When Cs₂CuAlI₆ [Fm-3m, cubic] is calculated with PBE, the formation energy from the elements is -0.95 eV atom⁻¹. We ran PBE on GaScAlN₃ [I4mm, tetragonal] and found that its formation energy from the elements is -0.96 eV atom⁻¹. When Pb₃SnTi₂O₉ [P4mm, tetragonal] is calculated with LAK (remark: doubtful: it includes the strain energy of another functional's geometry), the formation energy from the elements is -2.35 eV atom⁻¹. When MgZn₂O₃ [Imm2, orthorhombic] is calculated with LAK (remark: doubtful: it includes the strain energy of another functional's geometry), the formation energy from the elements is -2.17 eV atom⁻¹. We ran PBEsol on InCoAu₂Sn₂ [Immm, orthorhombic] and found that its formation energy from the elements is -0.01 eV atom⁻¹. When LaLuTi2O6 [I-42m] is calculated with PBEsol, the formation energy from the elements is -3.21 eV atom⁻¹. We ran PBE+D3 on AlBNSb [P-6m2] and found that its formation energy from the elements is 0.31 eV atom⁻¹. When WMo₂VSO₇ [Cm, monoclinic] is calculated with LDA (remark: doubtful: it includes the strain energy of another functional's geometry), the formation energy from the elements is -2.16 eV atom⁻¹. When BaMg2Bi2 [P-3m1] is calculated with PET-OMat-S (machine-learned potential), the formation energy from the elements is -0.58 eV atom⁻¹. We ran SevenNet-l3i5 (machine-learned potential) on MgZnF₄ [Cmmm, orthorhombic] and found that its formation energy from the elements is -2.96 eV atom⁻¹. When VWO₅ [Amm2, orthorhombic] is calculated with LDA, the formation energy from the elements is -2.51 eV atom⁻¹. We ran r²SCAN on V2NbCN2 [Pm] and found that its formation energy from the elements is -0.90 eV atom⁻¹.